DFT (r2SCAN) gives MoGeSi in P-62m an E_form of 0.21 eV atom⁻¹. DFT (r2SCAN) gives orthorhombic ZnHgSTe in I2_12_12_1, orthorhombic (+1.5% [001] uniaxial strain) (remark: without LO-TO splitting) a highest Γ-point phonon frequency of 289 cm^-1. r2SCAN+rVV10 gives trigonal SnZrS4 in P3m1, trigonal (1/1 superlattice) an average volume per atom of 23.1 Å3/atom. DFT (r2SCAN) gives Ti3Ru2In3 in P-62m a DOS near EF (about ±0.2 eV) of 0.733 states/eV per atom. hybrid DFT (HSE06) predicts that trigonal Ge6SSeTe4 in P3m1, trigonal (ε_biax = -3% in the (0001) plane) (remark: doubtful: the gap is so narrow that the bands may be crossed or inverted) has a calculated minimum direct band gap of 0.923 eV. AM05 predicts that A15 AuV3 (remark: doubtful: it includes the strain energy of another functional's geometry) has an E_form of -0.08 eV atom⁻¹. DFT-PBEsol gives tetragonal B4CO4 in I-4, tetragonal (10 GPa) (remark: without LO-TO splitting) a highest Γ-point phonon frequency of 1204 cm^-1. TPSS gives tetragonal AuCu3Ag4Sb4 in I-42m, tetragonal a DOS near EF (about ±0.4 eV) of 0.315 states/eV per atom. WC gives AlB4Sb5 in R3m a DOS near EF (about ±0.2 eV) of 0.111 states/eV per atom. SOGGA predicts that orthorhombic InCuAuY in Imm2, orthorhombic has a DOS near EF (about ±0.4 eV) of 0.373 states/eV per atom. DFT-PBEsol predicts that WAs2 in C2/m (-1.2% biaxial strain in the (010) plane) has a DOS near EF (about ±0.2 eV) of 0.376 states/eV per atom, an E(ε) − E(0) of 5.612 meV/atom and a mean in-plane stress σ∥ (positive = tensile) of -4.521 GPa. DFT (r2SCAN) gives CaSiTeO6 in P-6c2 (+4.5% uniaxial strain along [0001], other dimensions held) (remark: without LO-TO splitting) a highest Γ-point phonon frequency of 816 cm^-1. DFT-PBEsol gives CsNaAg2Se2 in P-3m1 an average volume per atom of 25.9 Å3/atom. optPBE-vdW predicts that GaAlB2Sb4 in Pmm2 (+2% biaxial strain in the (001) plane) has an E(ε) − E(0) of 6.625 meV/atom and a mean in-plane stress σ∥ (positive = tensile) of 2.119 GPa. hybrid DFT (HSE06) predicts that Sr2Ca2Mg2AsP3 in Cm (+2.25% shear strain between [001] and [010]) has a wavenumber of the lowest-lying optical phonon at the Brillouin zone centre (negative if imaginary) of 84.24 cm^-1. PBEsol+DMFT predicts that tetragonal NbSiP in P4/nmm, tetragonal has a max. long-lived d moment (PM state) of 0.000 μ_B, a maximum instantaneous local moment of a d shell of 1.696 μ_B and a quasiparticle mass enhancement of 1.045. r2SCAN+D3(BJ)-ATM predicts that orthorhombic InYSe3 in Pnma, orthorhombic has a low-frequency dielectric constant of 27.4. DFT-PBEsol predicts that monoclinic Ba6Se3Te2S in C2/m, monoclinic has a harmonic average of the effective mass of holes over crystal directions of 0.444 m_e, a Hill-averaged shear modulus GH of 21.23 GPa, an aggregate Young's modulus Y (VRH) of 53.61 GPa, an ω_max(Γ) of the simulation cell of 180.3 cm^-1, a mixing energy relative to Ba2SeTe and Ba2SeS in the P4/mmm structure of 0.343 meV/atom and a ν_VRH of 0.263. DFT (r2SCAN) predicts that tetragonal Al4P2BiSb in P-4m2, tetragonal has a calculated minimum direct band gap of 0.711 eV. DFT-PBEsol predicts that tetragonal Rh2Ta5 in I4/mmm, tetragonal has an elastic modulus C33 of 289.9 GPa, an elastic modulus C44 of 80.23 GPa, a ν_VRH of 0.354, an aggregate compressional wave velocity VP of 4.453 km s⁻¹, a S-wave velocity of the polycrystalline material of 2.115 km s⁻¹ and a Debye temperature ΘD from the average sound velocity of 277.7 K. vdW-DF-cx predicts that rhombohedral Rh3IrYCa in R3m, rhombohedral (+2.4% shear, axes [0001] and [1-100]) has a DOS near EF (about ±0.2 eV) of 0.834 states/eV per atom, an E(ε) − E(0) of 1.882 meV/atom and a shear stress τ of 1.426 GPa. DFT (LDA) gives tetragonal GaAg2Ti3 in P4/mmm, tetragonal an E_form of -0.19 eV atom⁻¹. SevenNet-l3i5 (machine-learned potential) predicts that monoclinic InNa5O4 in P2/m, monoclinic (remark: without LO-TO splitting) has a highest Γ-point phonon frequency of 460 cm^-1. DFT (r2SCAN) gives monoclinic Bi2AgPO6 in P2/m, monoclinic an average volume per atom of 14.2 Å3/atom.